When As substituting for Te (6-fold site) in Sb2STe2 (R3m) (1 in 14) is calculated with PBE+D3(BJ), the substitution energy E_sub is 0.8 eV.
We ran PET-MAD-S 1.6 (machine-learned potential) on a chlorine atom occupying a selenium lattice site (Cl_Se) (6-fold site) in a sheet of LiSbSe2 (sublattice concentration 1/16) and found that its substitution energy E_sub is -0.8 eV.
We ran GGA-PBE on a gallium atom occupying an aluminum lattice site (Ga_Al) in AlCTaTi (P-3m1) (sublattice concentration 1/8) and found that its substitution energy E_sub is -0.1 eV.
We ran PBE+D2 on a phosphorus atom occupying a silicon lattice site (P_Si) in β-carborundum (sublattice concentration 1/16) (remark: doubtful) and found that its substitution energy E_sub is 1.6 eV.